At the r2SCAN level, a (100)-oriented surface of dicobalt carbide (Co2C) (Pnnm) (4.3 Å film) (remark: doubtful) shows a vacuum work function of 4.4 eV.